{"formula": "vacant Si site near the interface between a SiO2 overlayer and Si0.75Ge0.25(110) constrained to the in-plane lattice of Si", "case": "0.8 Å into the Si0.75Ge0.25 from interface 1, at a site bonded to 1 O + 3 Si", "xc": "r2SCAN", "remark": "one site in one model; one charge is only metastable; includes a wider rearrangement of the stack; the same calculation in HSE06 missed its lab check", "thermodynamic charge transition level ε(-1/-2) referenced to the Si0.75Ge0.25 valence band maximum [eV]": 0.90}